Calculated properties

Ru(0001)-(2×2) with 0.25 ML of O in hcp sites, surface Ru atom (bonded to 9 Ru, and to N of the adsorbate; 1.1 Å below the adsorbate-free surface's top heavy atom) beside reacted SiH2(NMe2)2 (split into C4H12N2Si (on O and Ru) and 2 × H (on Ru)), adsorption density 0.99 nm⁻² | r2SCAN ΔSCF on r2SCAN+rVV10 geometries (remark: its lab check passed, but had no case like this; other products may be lower) | core-level Ru 3d5/2 binding energy (from the Fermi level, calibrated to one measured line): 279.94 eV | core-level Ru 3d5/2 binding-energy shift (relative to the substrate's own line): -0.05 eV | initial-state part of the Ru 3d5/2 shift (relative to the substrate's own line): -0.05 eV | final-state (screening) part of the Ru 3d5/2 shift (relative to the substrate's own line): 0.00 eV